Calculated properties

Within optB88-vdW on rev-vdW-DF2 geometries, an ordered monolayer of the silanetriol C10H7F17O3Si (O-H* + R-Si(OH)3 → O-Si(OH)2R* + H2O, R = 1H,1H,2H,2H-perfluorodecyl) on OH-terminated 4H-SiC(0001), one OH per outermost Si atom (remark: this kind of calculation missed its lab check; on the hexagonally stacked one of this polytype's two terraces; the silanes aren't cross-linked; at one density or more, the reference surface relaxed to a lower form) is found to have a packing density with the lowest energy per molecule (out of 2.44, 3.05 and 3.49) of 2.44 molecules/nm².